{"compound": "Fe5Ir4", "space_group": "I4/mmm", "system": "(100) surface, 7.8 Å film", "method": "DFT (PBEsol)", "surface energy [J/m²]": 3.2}
{"compound": "(110)-oriented cubic RbKMnF6 surface", "space_group": "F-43m", "system": "8.8 Å slab", "method": "vdW-DF-C09", "net magnetic moment μ [μB per atom]": 0.3}
{"compound": "BiP", "space_group": "P2/m", "system": "neutral Bi vacancy, 32-atom cell, Bi-rich", "method": "r²SCAN+SOC", "remark": "doubtful: it includes the strain energy of another functional's geometry", "ΔEf [eV]": 1.5}
{"compound": "orthorhombic Ti3MoAlCo", "space_group": "Amm2", "method": "PET-OMat-S (machine-learned potential)", "Voigt–Reuss–Hill shear modulus [GPa]": 57.94, "E_Hill [GPa]": 152.3, "highest phonon frequency at q = 0 for the cell used in the calculation [cm⁻¹]": 345.3, "mixing energy relative to Ti3MoAl2 and Ti3MoCo2 in the Cmmm structure [meV per atom]": 33.44, "ν (Hill average)": 0.315, "longitudinal sound velocity vl (polycrystalline) [km s⁻¹]": 5.996}
{"compound": "Mg14InSn", "space_group": "P4/mmm", "system": "Cd substituting for Mg (site 2 of 5), 1 in 28", "method": "PET-OMat-S (machine-learned potential)", "substitution energy E_sub [eV]": -0.3}
{"compound": "orthorhombic MgHg4SeTe4", "space_group": "Imm2", "system": "neutral point defect Se_{Hg} (site 1 of 4), 30 atoms/cell", "method": "OFR2", "computed maximum gap around the Fermi energy [eV]": 0.486, "computed energy separation between the highest filled and lowest empty states [eV]": 0.486}
{"compound": "CoAgCu5", "space_group": "I4mm", "method": "r2SCAN meta-GGA", "cell parameter a [Å]": 2.598, "unit-cell edge length c [Å]": 25.44}
{"compound": "monoclinic PbTiO3", "space_group": "C2/m", "method": "r²SCAN+rVV10", "computed direct band gap [eV]": 2.840}
{"compound": "AgCN4H4", "space_group": "P-1", "system": "neutral H interstitial, 40-atom cell, from the pure elements", "method": "rVV10", "ΔEf [eV]": 1.0}
{"compound": "orthorhombic In2Ga2P3As", "space_group": "Fmm2", "system": "neutral point defect O_{i}, 32 atoms/cell", "method": "HSE06 hybrid DFT", "computed maximum gap around the Fermi energy [eV]": 1.545, "computed energy separation between the highest filled and lowest empty states [eV]": 1.545}
{"compound": "(110)-oriented tetragonal FeCo5 surface", "space_group": "P4/mmm", "system": "10.4 Å slab", "method": "HSE12", "remark": "doubtful: the run may have ended in a false, metastable or unconverged electronic or spin state", "mean density of states in a window of roughly ±0.2 eV centred on EF [states/eV per atom]": 0.168, "spin polarization near the Fermi level [%]": 14.03}
{"compound": "(010)-oriented orthorhombic AuAg4Al surface", "space_group": "Cmmm", "system": "12.5 Å slab", "method": "DFT-LDA", "remark": "doubtful", "E_vac − EF [eV]": 4.8}